First-principles data

According to DFT-r2SCAN, interstitial H near the interface of pseudomorphic Si0.5Ge0.5 on Si(001) (4.2 Å into the Si0.5Ge0.5 from interface 1, bonded to 2 Si at charge +1, bonded to 1 Si at charge -1) (remark: one site in one model; the same calculation in HSE06 missed its lab check) has a +1/-1 trap level above the Si0.5Ge0.5 valence band edge of 0.05 eV.

According to DFT-r2SCAN, a Ge dangling bond bonded to two Si atoms and one Ge atom near the interface between SiO2 and fully relaxed Si0.5Ge0.5(001) (depth in Si0.5Ge0.5 = 0.9 Å, relative to interface 1) (remark: one site in one model; the same calculation in HSE06 failed its lab check on Si and SiC) has a 0/-1 trap level above the Si0.5Ge0.5 valence band edge of 0.09 eV.